- Mg2ZnCdPt2O8 [Imm2]: r2SCAN meta-GGA mh* (harmonic average over directions) 1.831 m0, largest normal-mode wavenumber at the simulation cell's Brillouin-zone center 685.2 cm⁻¹, mixing enthalpy with respect to Imma MgZnPtO₄ and Imma MgCdPtO₄ 12.65 meV/atom
- In₂TeSe [Ima2, #46]: HSE06 hybrid DFT mh* (harmonic average over directions) 0.306 m0
- C₄BiSbO₆ [Cm, #8]: OFR2 mh* (harmonic average over directions) 0.704 m0
- YGaO3 [R3c]: EV93 mh* (harmonic average over directions) 2.394 m0
- SrMg₂SbBi [P3m1, #156]: DFT (PBEsol) mh* (harmonic average over directions) 0.158 m0, Hill shear modulus 25.21 GPa, Hill-averaged Young's modulus 62.10 GPa, single-crystal elastic constant C11 74.71 GPa, single-crystal elastic constant C12 24.67 GPa
- In₂Ga₃P₃Te₂Se [Pmm2, #25]: r2SCAN meta-GGA mh* (harmonic average over directions) 0.511 m0, largest normal-mode wavenumber at the simulation cell's Brillouin-zone center 365.1 cm⁻¹, mixing enthalpy with respect to Pmm2 In₂Ga₃P₃Se₃ and Pmm2 In₂Ga₃P₃Te₃ 8.010 meV/atom
- In₃Al₂As₄Sb [Imm2, #44]: r2SCAN meta-GGA mh* (harmonic average over directions) 0.128 m0
- BaCdO₂ [R3̄m, #166]: rMGGAC mh* (harmonic average over directions) 0.961 m0
- BaSrCa2Bi2O [I4mm]: BLYP mh* (harmonic average over directions) 0.217 m0, Hill shear modulus 21.94 GPa, Hill-averaged Young's modulus 53.41 GPa, single-crystal elastic constant C11 68.33 GPa, single-crystal elastic constant C12 26.28 GPa
- Li₅InO₄ [P2/m, #10]: r²SCAN+rVV10 (remark: doubtful) mh* (harmonic average over directions) 1.812 m0
- AgLiCdO₂ [C2/m, #12]: r²SCAN+D4 mh* (harmonic average over directions) 0.281 m0
- CsCa2TaO5 [Immm]: r²SCAN+D3(BJ)-ATM (remark: doubtful) mh* (harmonic average over directions) 1.826 m0
- BaSrS₂O₈ [R3̄, #148]: r2SCAN meta-GGA mh* (harmonic average over directions) 2.406 m0
- Cu6AsN [Fm-3m]: AM05 mh* (harmonic average over directions) 0.332 m0, largest normal-mode wavenumber at the simulation cell's Brillouin-zone center 626.0 cm⁻¹
- CsRbLi₄Sb₂ [Pmm2, #25]: mBJ (remark: doubtful) mh* (harmonic average over directions) 0.500 m0
- CsLiCdS₂ [I4̄m2, #119]: r2SCAN meta-GGA mh* (harmonic average over directions) 0.929 m0
- Ba₂Lu₂Ag₂SeS₅ [Cm, #8]: r2SCAN meta-GGA mh* (harmonic average over directions) 0.562 m0
- GaAl4As5 [I-4m2]: r2SCAN meta-GGA mh* (harmonic average over directions) 0.241 m0
- Ag4TiGeS6 [P1]: r²SCAN+SOC (remark: doubtful) mh* (harmonic average over directions) 1.154 m0
- Cs2SrZn2Se3S [Cm]: DFT (PBEsol) (remark: doubtful) mh* (harmonic average over directions) 0.657 m0
- Mg₂Zn₃STe₄ [R3m, #160]: DFT (PBEsol) mh* (harmonic average over directions) 0.261 m0, Hill shear modulus 19.92 GPa, Hill-averaged Young's modulus 52.45 GPa, single-crystal elastic constant C11 80.31 GPa, single-crystal elastic constant C12 34.10 GPa
- LiTiNO [Pmmn, #59]: DFT (PBEsol) mh* (harmonic average over directions) 0.374 m0, Hill shear modulus 111.7 GPa, Hill-averaged Young's modulus 269.9 GPa, Poisson's ratio (Hill) 0.208, longitudinal wave velocity of the polycrystalline aggregate 8.789 km s⁻¹
- RbSrBi [P4/nmm, #129]: HLE17 (remark: doubtful) mh* (harmonic average over directions) 1.290 m0
- Ba2Bi2O2Te2S [C2/m]: DFT (PBEsol) (remark: doubtful) mh* (harmonic average over directions) 0.408 m0
- K₃YNb₂O₈ [P3̄m1, #164]: r²SCAN+D3(BJ)-ATM mh* (harmonic average over directions) 3.318 m0
- Hf₄TiS₆Se₄ [P3m1, #156]: rVV10 (remark: doubtful: the gap is so narrow that the bands may be inverted) mh* (harmonic average over directions) 0.179 m0
- CsScSTe [R3m, #160]: WC mh* (harmonic average over directions) 0.325 m0
- Sc₄MoWN₈ [F222, #22]: optB88-vdW mh* (harmonic average over directions) 0.958 m0
- SrBO₃ [P1, #1]: LAK (remark: doubtful) mh* (harmonic average over directions) 3.188 m0
- CsRbZn2I6 [Cm]: DFT (PBEsol) (remark: doubtful: it relaxed to a cell whose proportions differ from the given one's by over 8%) mh* (harmonic average over directions) 0.766 m0, largest normal-mode wavenumber at the simulation cell's Brillouin-zone center 196.4 cm⁻¹, mixing enthalpy with respect to Cmc21 CsZnI₃ and Cmc21 RbZnI₃ 0.132 meV/atom
- YVS4 [I41/amd]: r2SCAN meta-GGA mh* (harmonic average over directions) 1.165 m0
- TlNbO₃ [R3m, #160]: r2SCAN meta-GGA mh* (harmonic average over directions) 0.531 m0